First-principles data

| Compound | Symmetry | Theory | Centroid of the Y-projected phonon DOS [cm^-1] | Centroid of the Al-projected phonon DOS [cm^-1] | Centroid of the Si-projected phonon DOS [cm^-1] |
|---|---|---|---|---|---|
| YAl2Si2 | P-3m1, no. 164 | r2SCAN | 131 | 253 | 290 |